Computed values

Pt<sub>2</sub>Cu<sub>2</sub>Au (Cmmm) | r2SCAN | field gradient Vzz (Cu): 0.98 ×10²¹ V/m² | field gradient's asymmetry (Cu): 0.90 | quadrupole coupling size (Cu): 5.19 MHz | highest NQR line (Cu): 2.93 MHz
La3Mg2In4 (C2/m) | r2SCAN | field gradient Vzz (Mg): 1.61 ×10²¹ V/m² | field gradient's asymmetry (Mg): 0.03 | quadrupole coupling size (Mg): 7.77 MHz | highest NQR line (Mg): 2.33 MHz